Computed values

formula & case & method & remark & gain ΔN$_{s}$ in sphere-integrated s-state occupation, referenced to the same atom in the defect-free system \\
\hline
a-InGaZnO$_{4}$ obtained at a quenching rate of 3 K ps⁻¹ & Ga atom (with a share of the trapped electrons; neighbours O at 1.84, 1.86 and 1.92 Å; nearest metal In at 2.63 Å; 1.71 Å from the defect) at an O vacancy holding one H (charge -1; as H on metal; the missing O was bonded to 2 In, 1 Ga and 1 Zn; nearest metals Zn at 1.7 Å, Ga at 1.7 Å, In at 2.0 Å, In at 2.3 Å and Zn at 3.2 Å) & r²SCAN & a learned potential made the glass; it may ionize in a larger cell; metals trap two of the electrons, and in HSE06 such forms are almost never as stable as charge +1 & 0.08 \\
amorphous In-Ga-Zn oxide (In:Ga:Zn = 2:1:2) & Ga atom (with a share of the trapped electrons; neighbours O at 1.91, 1.99 and 2.05 Å; nearest metal In at 3.09 Å; 1.56 Å from the defect) at an O vacancy holding one H (charge -1; as H on metal; the missing O was bonded to 3 In and 1 Ga; nearest metals Ga at 1.6 Å, In at 2.2 Å, In at 2.4 Å, In at 2.5 Å and Ga at 3.4 Å) & r²SCAN & a learned potential made the glass; the structure isn't a minimum in HSE06; it may ionize in a larger cell; metals trap two of the electrons, and in HSE06 such forms are almost never as stable as charge +1 & 0.17 \\
amorphous-phase In$_{2}$O$_{3}$ & In atom (with a share of the trapped electrons; neighbours O at 2.24, 2.24, 2.26, 2.32 and 2.41 Å; nearest metal In at 3.04 Å; 1.75 Å from the defect) at an O vacancy (charge 0; the missing O was bonded to 3 In; nearest metals In at 1.5 Å, In at 1.8 Å, In at 3.0 Å, In at 3.6 Å and In at 3.7 Å) & r²SCAN & a learned potential made the glass & 0.08 \\
Ga-Zn-O in the amorphous phase (Ga:Zn at. ratio 1:2) & Ga atom (with a share of the trapped electrons; neighbours O at 1.92, 1.92 and 1.97 Å; nearest metal Zn at 2.57 Å; 1.65 Å from the defect) at an O vacancy (charge 0; the missing O was bonded to 1 Ga and 3 Zn; nearest metals Zn at 1.5 Å, Ga at 1.7 Å, Zn at 2.0 Å, Zn at 3.1 Å and Zn at 3.2 Å) & r²SCAN & a learned potential made the glass & 0.15 \\
In-Ga-O in the amorphous phase (In:Ga at. ratio 1:1) & In atom (with a share of the trapped electrons; neighbours O at 2.09, 2.18, 2.24 and 2.36 Å; nearest metal In at 2.98 Å; 1.72 Å from the defect) at an O vacancy (charge 0; the missing O was bonded to 3 In; nearest metals In at 1.7 Å, In at 1.9 Å, In at 2.6 Å, Ga at 3.4 Å and Ga at 3.5 Å) & r²SCAN & a learned potential made the glass & 0.08 \\
non-crystalline In–Ga–Zn oxide with [In]:[Ga]:[Zn] = 1:2:1 & In atom (with a share of the trapped electrons; neighbours O at 2.18, 2.22, 2.32 and 2.38 Å; nearest metal Zn at 2.67 Å; 1.62 Å from the defect) at an O vacancy holding one H (charge -1; as H on metal; the missing O was bonded to 3 Ga; nearest metals In at 1.6 Å, Zn at 1.7 Å, In at 2.6 Å, Ga at 2.7 Å and Zn at 3.9 Å) & r²SCAN & a learned potential made the glass; metals trap two of the electrons, and in HSE06 such forms are almost never as stable as charge +1 & 0.19 \\
non-crystalline In–Ga–Zn oxide with [In]:[Ga]:[Zn] = 4:2:3 & Ga atom (with a share of the trapped electrons; neighbours O at 1.84, 1.90 and 2.01 Å; nearest metal Zn at 2.54 Å; 1.53 Å from the defect) at an O vacancy (charge 0; the missing O was bonded to 1 In, 1 Ga and 1 Zn; nearest metals Ga at 1.5 Å, Zn at 1.6 Å, In at 2.1 Å, In at 3.2 Å and In at 3.4 Å) & r²SCAN & a learned potential made the glass & 0.10 \\
non-crystalline In–Ga–Zn oxide with [In]:[Ga]:[Zn] = 1:3:2 & Zn atom (with a share of the trapped electrons; neighbours O at 1.98, 1.99 and 2.02 Å; nearest metal Ga at 2.36 Å; 4.23 Å from the defect) at an O vacancy holding one H (charge -1; as H on metal; the missing O was bonded to 2 In, 1 Ga and 1 Zn; nearest metals Ga at 1.8 Å, In at 1.9 Å, Zn at 2.6 Å, In at 3.0 Å and Ga at 3.6 Å) & r²SCAN & a learned potential made the glass; it may ionize in a larger cell; metals trap two of the electrons, and in HSE06 such forms are almost never as stable as charge +1 & 0.09 \\
non-crystalline In–Ga–Zn oxide with [In]:[Ga]:[Zn] = 5:1:6 & In atom (with a share of the trapped electrons; neighbours O at 2.14, 2.27, 2.34 and 2.42 Å; nearest metal Zn at 2.84 Å; 1.57 Å from the defect) at an O vacancy holding one H (charge -1; as H on metal; the missing O was bonded to 2 In and 2 Zn; nearest metals In at 1.6 Å, In at 1.9 Å, In at 2.5 Å, Zn at 2.5 Å and Zn at 2.8 Å) & r²SCAN & a learned potential made the glass; it may ionize in a larger cell; metals trap two of the electrons, and in HSE06 such forms are almost never as stable as charge +1; includes a lasting rearrangement of the glass & 0.16 \\
non-crystalline In–Ga–Zn oxide with [In]:[Ga]:[Zn] = 1:1:4 & Zn atom (with a share of the trapped electrons; neighbours O at 1.95, 2.00 and 2.06 Å; nearest metal In at 2.68 Å; 2.48 Å from the defect) at interstitial H (charge -1; as a hydroxyl; nearest metals Ga at 2.4 Å, Zn at 2.5 Å, Zn at 2.6 Å, Ga at 2.8 Å and Ga at 3.0 Å) & r²SCAN & a learned potential made the glass; it may ionize in a larger cell; metals trap two of the electrons, and in HSE06 such forms are almost never as stable as charge +1 & 0.06 \\
non-crystalline In–Ga–Zn oxide with [In]:[Ga]:[Zn] = 5:1:3 & Zn atom (with a share of the trapped electrons; neighbours O at 1.98, 2.06, 2.09 and 2.22 Å; nearest metal In at 2.55 Å; 2.3 Å from the defect) at an O vacancy holding one H (charge -1; as H on metal; the missing O was bonded to 2 In, 1 Ga and 1 Zn; nearest metals Ga at 2.0 Å, In at 2.2 Å, In at 2.2 Å, Zn at 2.3 Å and In at 3.4 Å) & r²SCAN & a learned potential made the glass; it may ionize in a larger cell; metals trap two of the electrons, and in HSE06 such forms are almost never as stable as charge +1 & 0.07 \\
non-crystalline In–Ga–Zn oxide with [In]:[Ga]:[Zn] = 10:1:1 & In atom (with a share of the trapped electrons; neighbours O at 2.06, 2.14 and 2.19 Å; nearest metal In at 3.07 Å; 3.76 Å from the defect) at interstitial H (charge -1; as a hydroxyl; nearest metals In at 2.6 Å, In at 2.7 Å, In at 2.7 Å, In at 2.8 Å and In at 2.9 Å) & r²SCAN & a learned potential made the glass; it may ionize in a larger cell; metals trap two of the electrons, and in HSE06 such forms are almost never as stable as charge +1 & 0.11 \\